HfPtCuIn (#93); mBEEF; N(E) within ~0.4 eV of EF: 0.453 states/eV per atom
In₄Al₃P₃As₄ (#160), 4.5 GPa; DFT-r2SCAN; volume per atom: 23.4 Å^3/atom
Zr3Pt (Cmcm); PET-OMat-S (machine-learned potential); softest optical mode frequency at q = 0 (negative if unstable): 63.31 cm⁻¹
CsRbK₂Ca₄Sb₄ (#107); DFT-HSE06; calculated min. direct gap: 2.232 eV
tetragonal Nb₅Ge₃, -0.5% biaxial strain parallel to (100); PET-MAD-S 1.6 (machine-learned potential); E_strain: 0.940 meV per atom; average in-plane normal stress (+ tensile, − compressive): -1.775 GPa
Mg₂GaAl₂ (#10); HSEsol+SOC; calculated band gap Eg: 0.00 eV
Gd₂Li₂In (#127); DFT-HSE06; volume per atom: 24.5 Å^3/atom
ordered Cd₀.₇₅Hg₀.₂₅Te (#38); DFT-PBEsol; volume per atom: 34.3 Å^3/atom